According to r²SCAN+rVV10, the SrTiO3 (100)/WO3 (001) interface has a shortest distance across the interface of 2.74 Å. At the r²SCAN+rVV10 level, Fm-3m NiSi2(111) on P63/mmc NiSb(0001) shows a shortest distance across the interface of 2.36 Å and a contact potential of 0.277 eV. At the r²SCAN+rVV10 level, the TiAl3 (101)/hexagonal CdS (11-20) interface shows a shortest distance across the interface of 2.28 Å and an interface dipole of 0.0284 eV. According to r²SCAN+rVV10, the TaB2 (0001)/WS2 (0001) interface has a shortest distance across the interface of 2.50 Å and an interface dipole of 0.161 eV. At the r²SCAN+rVV10 level, P21/m Nb2Se3(10-1) on I23 Bi12GeO20(100) shows a shortest distance across the interface of 2.09 Å and an interface dipole of 0.734 eV. According to r²SCAN+rVV10, the Ta (110)/SrHfO3 (001) interface has a shortest distance across the interface of 1.95 Å and an interface dipole of 2.11 eV. According to r²SCAN+rVV10, the NdPt2 (111)/AlN (11-20) interface has a shortest distance across the interface of 2.17 Å and an interface dipole of 0.225 eV. According to r²SCAN+rVV10, the CuS (0001)/ε-GaSe (0001) interface has a shortest distance across the interface of 2.48 Å. At the r²SCAN+rVV10 level, P6222 NbGe2(10-11) on Cmcm TlI(010) shows a shortest distance across the interface of 2.88 Å and an interface dipole of 0.514 eV. According to r²SCAN+rVV10, the HfTe2 (0001)/SrCN2 (01-12) interface has a shortest distance across the interface of 3.26 Å and an interface dipole of 0.340 eV. According to r²SCAN+rVV10, the Cu (111)/Rb2P3 (111) interface has a shortest distance across the interface of 2.29 Å and an interface dipole of 2.74 eV. According to r²SCAN+rVV10, the LaCd (110)/CaZrO3 (100) interface has a shortest distance across the interface of 2.40 Å and an interface dipole of 0.901 eV. At the r²SCAN+rVV10 level, the HfB2 (0001)/CaSO4 (001) interface shows a shortest distance across the interface of 2.17 Å and an interface dipole of 1.81 eV. At the r²SCAN+rVV10 level, P63/mmc Zr(10-10) on Pbcn CaNb2O6(110) shows a shortest distance across the interface of 2.07 Å and an interface dipole of 0.143 eV. According to r²SCAN+rVV10, the Mg (0001)/perovskite CaSnO3 (100) interface has a shortest distance across the interface of 1.93 Å and an interface dipole of 0.186 eV. According to r²SCAN+rVV10, Fm-3m TiN(100) on Pbcn Rh2S3(100) has a shortest distance across the interface of 2.50 Å and an interface dipole of -2.20 eV.